1. Ti5Nb2O14 in Cmmm: r2SCAN+U 3d orbital population per Ti atom (occupied states) 1.9, mean energy of the filled titanium 3d states measured from the Fermi level -5.45 eV, 4d orbital population per Nb atom (occupied states) 2.5, mean energy of the filled niobium 4d states measured from the Fermi level -6.59 eV, 2p orbital population per O atom (occupied states) 4.9, mean energy of the filled oxygen 2p states measured from the Fermi level -5.32 eV